- amorphous Ga<sub>2</sub>O<sub>3</sub>, O atom (neighbours Ga at 1.84 Å (which has 4 O), Ga at 1.85 Å (4 O), Ga at 2.09 Å (4 O); 2.84 Å from the defect) at an O vacancy with one H 2.5 Å away (charge 0; as H on metal; the missing O was bonded to 3 Ga; the metals nearest to the vacant site are Ga at 1.8 Å, Ga at 1.8 Å, Ga at 2.5 Å, Ga at 3.1 Å and Ga at 3.4 Å): HSE06 on r2SCAN geometries (remark: a learned potential made the glass; this form is never the stable one in HSE06) net s spin on the atom (in its PAW sphere) 0.011 electrons, net p spin on the atom (in its PAW sphere) 0.050 electrons
- amorphous InGaZnO<sub>4</sub>, In atom (neighbours O at 2.09, 2.12, 2.14 and 2.20 Å; nearest metal Zn at 3.14 Å; 1.98 Å from the defect) at an O vacancy holding one H (charge 0; as H on metal; the missing O was bonded to 2 In and 1 Zn; nearest metals In at 2.0 Å, In at 2.0 Å, Zn at 2.2 Å, Ga at 2.9 Å and Ga at 3.0 Å): LAK on r2SCAN geometries (remark: a learned potential made the glass; it may ionize in a larger cell; this form is never the stable one in HSE06) net s spin on the atom (in its PAW sphere) 0.046 electrons, net p spin on the atom (in its PAW sphere) 0.035 electrons, net d spin on the atom (in its PAW sphere) 0.011 electrons
- a-InGaZnO (In:Ga:Zn = 2:3:1), In atom (neighbours O at 2.09, 2.10, 2.11 and 2.25 Å; nearest metal Ga at 3.24 Å; 2.02 Å from the defect) with the most spin in its sphere at an O vacancy with one H 3.0 Å away (charge 0; as H on metal; the missing O was bonded to 2 In, 1 Ga and 1 Zn; the metals nearest to the vacant site are In at 1.9 Å, In at 2.0 Å, In at 2.6 Å, In at 2.9 Å and In at 3.4 Å): HSE06 on r2SCAN geometries (remark: a learned potential made the glass; the structure isn't a minimum in HSE06; this form is never the stable one in HSE06) net s spin on the atom (in its PAW sphere) 0.071 electrons, net p spin on the atom (in its PAW sphere) 0.036 electrons, net d spin on the atom (in its PAW sphere) 0.015 electrons
- amorphous In-Ga-Zn oxide (In:Ga:Zn = 5:1:6), O atom (neighbours Zn at 2.00 Å (which has 4 O), In at 2.11 Å (5 O), In at 2.17 Å (5 O), In at 2.26 Å (4 O); 2.55 Å from the defect) at an O vacancy with one H 2.4 Å away (charge 0; as H on metal; the missing O was bonded to 2 In and 2 Zn; the metals nearest to the vacant site are In at 1.8 Å, In at 2.0 Å, In at 2.5 Å, Zn at 2.5 Å and Zn at 2.8 Å): LAK on r2SCAN geometries (remark: a learned potential made the glass; it may ionize in a larger cell; this form is never the stable one in HSE06) net s spin on the atom (in its PAW sphere) 0.005 electrons, net p spin on the atom (in its PAW sphere) 0.046 electrons
- amorphous gallium zinc oxide with an atomic Ga:Zn ratio of 2:1, Zn atom (neighbours O at 1.96, 1.98, 2.01 and 2.05 Å; nearest metal Ga at 2.71 Å; 6.53 Å from the defect) at an O vacancy holding one H (charge 0; as H on metal; the missing O was bonded to 2 Ga and 1 Zn; nearest metals Ga at 1.6 Å, Zn at 1.8 Å, Ga at 3.0 Å, Zn at 3.3 Å and Ga at 3.4 Å): LAK on r2SCAN geometries (remark: a learned potential made the glass; this form is never the stable one in HSE06) net s spin on the atom (in its PAW sphere) 0.001 electrons, net p spin on the atom (in its PAW sphere) 0.000 electrons, net d spin on the atom (in its PAW sphere) 0.002 electrons
- amorphous In-Ga-Zn oxide (In:Ga:Zn = 2:1:1), In atom (neighbours O at 2.11, 2.18, 2.21, 2.22, 2.28 and 2.39 Å; nearest metal Zn at 3.06 Å; 5.0 Å from the defect) at an O vacancy (charge +1; the missing O was bonded to 2 In, 1 Ga and 1 Zn; nearest metals Ga at 2.2 Å, Zn at 2.2 Å, In at 2.4 Å, In at 2.7 Å and In at 3.2 Å): HSE06 on r2SCAN geometries (remark: a learned potential made the glass; this form is never the stable one in HSE06) net s spin on the atom (in its PAW sphere) 0.002 electrons, net p spin on the atom (in its PAW sphere) 0.001 electrons, net d spin on the atom (in its PAW sphere) 0.001 electrons
- a-InGaZnO (In:Ga:Zn = 1:4:1), H atom (neighbours Ga at 1.60 Å (which has 3 O), In at 2.06 Å (5 O); nearest O at 2.66 and 2.69 Å) at an O vacancy holding one H (charge 0; as H on metal; the missing O was bonded to 1 In and 2 Ga; nearest metals Ga at 1.7 Å, In at 2.2 Å, Ga at 2.9 Å, Ga at 3.2 Å and Ga at 3.6 Å): LAK on r2SCAN geometries (remark: a learned potential made the glass; it may ionize in a larger cell; this form is never the stable one in HSE06) net s spin on the atom (in its PAW sphere) 0.001 electrons
- a-InGaZnO (In:Ga:Zn = 1:2:1), Zn atom (neighbours O at 1.93, 1.93 and 2.08 Å; nearest metal Ga at 2.81 Å; 2.14 Å from the defect) at an O vacancy with one H 2.0 Å away (charge 0; as H on metal; the missing O was bonded to 2 Ga and 1 Zn; the metals nearest to the vacant site are Ga at 1.6 Å, Zn at 2.1 Å, Ga at 2.3 Å, Ga at 3.1 Å and Zn at 3.1 Å): LAK on r2SCAN geometries (remark: a learned potential made the glass; this form is never the stable one in HSE06) net s spin on the atom (in its PAW sphere) 0.050 electrons, net p spin on the atom (in its PAW sphere) 0.053 electrons, net d spin on the atom (in its PAW sphere) 0.011 electrons